Simulation summary

Ni3Ga2Al [P212121] by DFT (r2SCAN) => G 76 GPa, E 199 GPa
TaWSi$_4$ [P6$_4$22, No. 181] by DFT (r2SCAN) => G 165 GPa, E 394 GPa
NaTiW$_5$Si$_{12}$N$_{24}$ [Pm, No. 6] by r2SCAN+rVV10 => G 57 GPa, E 145 GPa
HgZn$_6$BeTe$_8$ [P$\bar{4}$2m, No. 111] by DFT (r2SCAN) => G 25 GPa, E 64 GPa